Within transition-state theory on r2SCAN+rVV10, the reaction O-[C5H13O2Si]* + Hf(NMe2)4 → O-Hf(NMe2)3* + [C5H13O2Si]NMe2 (Hf(NMe2)4 = tetrakis(dimethylamido)hafnium) at a full inhibitor layer of trimethoxy(propyl)silane (bound by Si(nPr)(OMe)3 + H* → SiC5H13O2* + CH4O; 2.8 per nm²), less one molecule per cell, on a-SiO2 slab with 4.1 surface OH per nm² (1.45 nm² supercell, gas pressure 10 Pa) (remark: not checked against measurements; an unconfirmed saddle; one patch of a glass that a learned potential made; the slab has a lower form; with estimated vibrations) is found to have a log10 of the frequency factor for reaction of the adsorbed molecule in s⁻¹ at 250 °C of 10.9 and a log10 of the forward rate constant from the adsorbed state (s⁻¹) at 250 °C of -8.9. polar orthorhombic (Pca21) Hf0.5Zr0.5O2 with Zn on 9.38% of the cation sites and compensating vacancies on 4.69% of the O sites (stress-free, one quasi-random Zr15Hf14Zn3O61 cell, single domain, axis 1 the long one and 3 along the polarization as counted from fluorite) was studied in DFT-LDA (remark: not checked against measurements; linear only in small strains), where its d33 equals -3.1 pm/V, its d31 equals 5.4 pm/V, its d32 equals -4.7 pm/V, its d15 equals 9.9 pm/V, its d24 equals 17.1 pm/V and its thin-film piezoelectric coefficient d33,f along c, substrate-clamped equals -3.08 pm/V. CH3CNCH2* ⟶ CH3CNCH* + H* at the Ni-terminated (100) facet of δ-phase Ni2Si (lattice constants b < a < c) was studied in r2SCAN+rVV10//rev-vdW-DF2 (remark: not checked against measurements), where its energy change of the surface reaction, each species adsorbed on its own equals 0.50 eV. S substituting for one Al atom at a depth of 2.2 Å in Al/Rh-terminated RhAl(110) was studied in RPBE on rescaled rev-vdW-DF2 geometries (remark: the same calculation in rev-vdW-DF2 missed its lab check on pure metals), where its S_Al defect formation energy with chemical potentials from gas-phase H2S minus H2 for S and the elemental solid for Al equals 3.50 eV and its impurity segregation energy, E(this site) − E(same site type 4.3 Å deep) equals -0.72 eV.